Computed values

Within HSE, trigonal PbGe2O6 (No. 162) is found to have a calculated band-gap energy of 1.65 eV.

Within HSE, trigonal Dy5Co(BO3)6 (No. 147) (remark: 4f levels left out) is found to have a calculated band-gap energy of 4.22 eV.

Within HSE, cubic Rb12SiTe3F10 (No. 229) is found to have a calculated band-gap energy of 3.21 eV.

Within r²SCAN, TaW2MoTcO15 (P-1) is found to have a calculated band-gap energy of 1.86 eV.

orthorhombic Pd4AgHg3 (No. 65) was studied in r²SCAN, where its calculated band-gap energy equals 0.00 eV.

Within r²SCAN+U, monoclinic LiBa4NiW2O12 (No. 12) is found to have a calculated band-gap energy of 0.53 eV.

Ca2PaN3 (Cmcm) was studied in HSE, where its calculated band-gap energy equals 1.75 eV.

Within HSE, triclinic LiBaAl3N4 (No. 2) is found to have a calculated band-gap energy of 3.67 eV.

Within HSE, Ca2AgIO6 (Pnnm) is found to have a calculated band-gap energy of 3.31 eV.

tetragonal MgHgCdZnTe4 (No. 82) was studied in an optimally tuned hybrid with spin-orbit coupling, where its calculated band-gap energy equals 2.00 eV.

Within r²SCAN, tetragonal FeRh3Al4 (No. 123) is found to have a calculated band-gap energy of 0.00 eV.

Within r²SCANh, orthorhombic Ga3BO6 (No. 62) is found to have a calculated band-gap energy of 4.78 eV.

Within r²SCAN+rVV10, Cs3Al2H3F6 (P63/m) is found to have a calculated band-gap energy of 4.37 eV.

orthorhombic Al12O17 (No. 63) was studied in DD-r²SCANH, where its calculated band-gap energy equals 4.34 eV.

monoclinic In2GaTe3 (No. 12) was studied in HSE, where its calculated band-gap energy equals 1.81 eV.

orthorhombic TaTcC2 (No. 44) was studied in r²SCAN, where its calculated band-gap energy equals 0.00 eV.

Within HSE, tetragonal Hf2ZrGeO8 (No. 121) is found to have a calculated band-gap energy of 6.01 eV.

hexagonal ordered MgTe0.5Se0.5 (No. 187) was studied in HSE, where its calculated band-gap energy equals 1.88 eV.

Within HSE, Ca2Al2Ge2Te (R-3m) is found to have a calculated band-gap energy of 0.24 eV.

Within HSE06 with spin-orbit coupling, monoclinic Hg2Be2AuAlTe6 (No. 5) is found to have a calculated band-gap energy of 1.26 eV.

C3HB2N2 (P-3m1) was studied in HSE, where its calculated band-gap energy equals 3.08 eV.

Experimentally, LiYF4 (I41/a) has a band gap of 10.3 eV (scheelite, single crystal). Within DD-r²SCANH with spin-orbit coupling, tetragonal LiYF4 is found to have a calculated band-gap energy of 13.65 eV.

Within GW (G0W0 from r²SCAN), orthorhombic RbAgCuVTe4 (No. 40) (start: r²SCAN) is found to have a calculated band-gap energy of 1.22 eV.

MgHf(BO3)2 (R-3) was studied in r²SCAN, where its calculated band-gap energy equals 5.53 eV.